Computed values

compound	system	method	remark	thermodynamic charge-state transition energy (+7/+5) measured from the valence band top of amorphous InGaZnO₄ [eV]
C_O + H near the interface of amorphous Al₂O₃ on amorphous InGaZnO₄	in the amorphous InGaZnO₄, 6.3 Å away from interface 2	r2SCAN meta-GGA	one site in one model; one charge is only metastable; the passivant doesn't stay bonded at the defect; the defect moves or rebonds away from this site; includes a wider rearrangement of the stack; an unsure charge correction; its depth differs with its charge; the same calculation in HSE06 missed its lab check	3.54